Computed values

When monoclinic W₂Nb₂Se₇Te (Pm) (-3% biaxial strain in the (001) plane) is calculated with PBE+D3(BJ), the computed band gap is 0.00 eV.

We ran DFT-PBEsol on a free-standing 2D crystal of HgGaSSe (+1% biaxial strain in its plane) and found that its density of states within about 0.2 eV of the Fermi level is 0.403 states/eV per atom.

We ran r2SCAN+D3(BJ) on trigonal CdZnSSe (P3m1) and found that its volume is 23.5 Å³/atom.

We ran DFT-PBEsol on orthorhombic ordered W₀.₅Mo₀.₅Si₂ (Cmme) and found that its volume is 13.4 Å³/atom.